Calculated properties

Within optB86b-vdW, trigonal InGa$_{5}$As$_{6}$ in P3m1 is found to have a calculated band gap E$_{g}$ of 0.00 eV.
trigonal PdWS$_{3}$Se in P3m1 (at p = 3 GPa) was studied in DFT-LDA, where its mean density of states in a window of roughly ±0.2 eV centred on E$_{F}$ equals 0.324 states/eV per atom.
A freestanding sheet of Hf$_{3}$VSe$_{8}$ (in-plane strain: -0.8%, biaxial) was studied in revPBE (remark: doubtful: the average over energy may be far from the value at the Fermi level itself, and can even change the other way), where its mean density of states in a window of roughly ±0.2 eV centred on E$_{F}$ equals 0.445 states/eV per atom.
Within SevenNet-l3i5 (machine-learned potential), GeSi4C5 in R3m is found to have a C$_{44}$ of 105.0 GPa, a VRH Poisson's ratio of 0.247, a calculated Vickers hardness (empirical relation) of 18.68 GPa, a polycrystalline longitudinal sound velocity of 9.911 km s⁻¹, an isotropic aggregate V$_{S}$ of 5.742 km s⁻¹ and a Debye temperature Θ$_{D}$ from the average sound velocity of 857.1 K.